LDA run on AsI3 (arsenous iodide), substitutional cadmium impurity at the arsenic site in a sheet, substituted fraction x = 1/8 finished: maximum spin magnetic moment on a single atom = 0.062 Bohr magnetons
GGA-PBEsol run on Rb2SBr3I3 [R3m] finished: unit-cell parameter a = 7.643 angstrom, lattice parameter c = 18.42 angstrom
Stillinger-Weber (force field) run on CdHgZnSe3 [P3m1], (11-20) surface, 8.6 Å film finished: γ_surf = 0.72 J/m2
PET-OMat-S (machine-learned potential) run on ZnSiCS (11-20) surface [R3m], film thickness 8.2 Å finished: γ_surf = 0.73 J/m2
optB88-vdW run on InGaAlP3 (indium gallium aluminum phosphide) [Imm2] finished: mh* (harmonic average over directions) = 0.224 m_e
GGA-PBE run on intermetallic CoCu (1 0 0) surface [C2/m], film thickness 12.3 Å finished: work function φ = 4.83 eV
GGA-PBE run on NiIn4 [Ccce], (110) surface, 5.6 Å film finished: γ_surf = 0.44 J/m2
RPBE run on Cu2ZrP2 (copper zirconium phosphide) [P-3m1] finished: mean density of states in a window of roughly ±0.2 eV centred on EF = 0.140 states/eV per atom